Simulation summary

Crystal, Symmetry, Theory, Result
tetragonal Tl₄OsO₅, "I4, No. 79", r²SCAN+rVV10, dNN(Os–O) 1.70 angstrom; dNN(Tl–O) 2.42 angstrom
Nb3NiSi3, C2/m, r2SCAN, dNN(Ni–Si) 2.20 angstrom; NN Si–Si separation 2.37 angstrom; dNN(Nb–Si) 2.60 angstrom
monoclinic CeAgBr₄, "P2/m, No. 10", r²SCAN+rVV10, dNN(Ag–Br) 2.87 angstrom; dNN(Ce–Br) 2.87 angstrom
C12H20Cl2PdS2, P-1, r²SCAN+rVV10, dNN(C–H) 1.08 angstrom; dNN(C–S) 1.84 angstrom; dNN(Pd–S) 2.30 angstrom; dNN(Pd–Cl) 2.32 angstrom
tetragonal CaCu₂F₆, "I4/mmm, No. 139", r2SCAN, dNN(Cu–F) 1.84 angstrom; dNN(Ca–F) 2.45 angstrom
orthorhombic AsS, "Pbcn, No. 60", r²SCAN+rVV10, dNN(As–S) 2.25 angstrom
triclinic C₉H₇FO₄, "P-1, No. 2", r²SCAN+rVV10, dNN(H–O) 1.01 angstrom; dNN(C–H) 1.08 angstrom; dNN(C–O) 1.21 angstrom; dNN(C–F) 1.34 angstrom; NN C–C separation 1.38 angstrom
tetragonal Sr₂IrN₂, "I4/mmm, No. 139", r2SCAN, dNN(Ir–N) 1.85 angstrom; dNN(Sr–N) 2.61 angstrom
orthorhombic CrF₅, "P2₁2₁2₁, No. 19", r²SCAN+U+rVV10, dNN(Cr–F) 1.69 angstrom
triclinic CdNi(TeO₃)₂, "P1, No. 1", r²SCAN+U, dNN(Te–O) 1.89 angstrom; dNN(Ni–O) 2.07 angstrom; dNN(Cd–O) 2.23 angstrom
Li2ScReN4, I212121, r2SCAN, dNN(Re–N) 1.80 angstrom; dNN(Li–N) 2.01 angstrom; dNN(Sc–N) 2.07 angstrom
monoclinic Zr₂Ta₄C₃As₃, "C2/c, No. 15", r2SCAN, dNN(Ta–C) 2.23 angstrom; dNN(Zr–C) 2.32 angstrom; dNN(Ta–As) 2.68 angstrom
tetragonal ScHf₂ZnN, "P4/mmm, No. 123", r2SCAN, dNN(Sc–N) 2.17 angstrom; dNN(Hf–N) 2.19 angstrom; dNN(Hf–Zn) 3.08 angstrom
BaSbBr, P21/m, r²SCAN+rVV10, NN Sb–Sb separation 2.93 angstrom; dNN(Ba–Br) 3.34 angstrom
Sc3CrB7, Cmcm, r2SCAN, NN B–B separation 1.75 angstrom; dNN(Cr–B) 2.21 angstrom; dNN(Sc–B) 2.48 angstrom
triclinic C₁₀H₁₈CuN₄O₁₄P₄, "P-1, No. 2", r²SCAN+rVV10, dNN(H–O) 0.99 angstrom; dNN(N–H) 1.04 angstrom; dNN(H–C) 1.07 angstrom; dNN(N–C) 1.33 angstrom; dNN(C–O) 1.42 angstrom; dNN(P–O) 1.49 angstrom
orthorhombic SrCa₇Mg₅, "Imm2, No. 44", r2SCAN, NN Mg–Mg separation 3.29 angstrom; dNN(Ca–Mg) 3.38 angstrom; dNN(Sr–Ca) 3.98 angstrom
La3Mg3Pd2In, P-62m, r2SCAN, dNN(Mg–In) 2.92 angstrom; dNN(Mg–Pd) 2.94 angstrom; dNN(La–Pd) 3.19 angstrom
tetragonal Pt₂RhIn, "P4/mmm, No. 123", r2SCAN, NN Pt–Pt separation 2.78 angstrom; dNN(Rh–In) 2.78 angstrom
Sc4HfZn5, P4/mmm, r2SCAN, dNN(Hf–Zn) 2.86 angstrom; dNN(Sc–Zn) 2.87 angstrom
orthorhombic Sc₆NiRh₅, "Immm, No. 71", r2SCAN, dNN(Sc–Ni) 2.76 angstrom; dNN(Sc–Rh) 2.76 angstrom
orthorhombic Ta₂PdPt, "Cmmm, No. 65", r2SCAN, dNN(Pd–Pt) 2.80 angstrom; NN Ta–Ta separation 2.80 angstrom
tetragonal Ca₂CuAu₇, "P-4m2, No. 115", r2SCAN, NN Au–Au separation 2.68 angstrom; dNN(Cu–Au) 2.74 angstrom; dNN(Ca–Au) 3.08 angstrom
triclinic Li₂CaNpBr₈, "P-1, No. 2", r²SCAN+U, dNN(Li–Br) 2.49 angstrom; dNN(Np–Br) 2.73 angstrom; dNN(Ca–Br) 2.84 angstrom
orthorhombic Cs₂HgTiS₄, "Fddd, No. 70", r²SCAN+rVV10, dNN(Ti–S) 2.28 angstrom; dNN(Hg–S) 2.54 angstrom; dNN(Cs–S) 3.53 angstrom
orthorhombic YCo₂RhB₂, "Cmmm, No. 65", r2SCAN, dNN(Co–B) 2.07 angstrom; dNN(Rh–B) 2.21 angstrom; dNN(Y–B) 2.91 angstrom
orthorhombic Cu₂PdSi, "Cmcm, No. 63", r2SCAN, dNN(Cu–Si) 2.42 angstrom; dNN(Pd–Si) 2.46 angstrom
monoclinic SrAg₃In₆, "P2₁/m, No. 11", r2SCAN, dNN(Ag–In) 2.85 angstrom; NN In–In separation 3.00 angstrom; dNN(Sr–In) 3.41 angstrom
Rb2ZnGeSe4, I-42m, r²SCAN+rVV10, dNN(Ge–Se) 2.38 angstrom; dNN(Zn–Se) 2.50 angstrom; NN Rb–Rb separation 3.29 angstrom
monoclinic Cr₃Sb(PO₄)₄, "Pm, No. 6", r²SCAN+U, dNN(P–O) 1.49 angstrom; dNN(Cr–O) 1.92 angstrom; dNN(Sb–O) 2.10 angstrom
monoclinic Th₆As₂P₃S, "C2/m, No. 12", r²SCAN+rVV10, dNN(Th–P) 2.89 angstrom; dNN(Th–S) 2.97 angstrom; dNN(Th–As) 2.98 angstrom
tetragonal Nb₄FeSi, "I422, No. 97", r2SCAN, dNN(Fe–Si) 2.54 angstrom; dNN(Nb–Si) 2.64 angstrom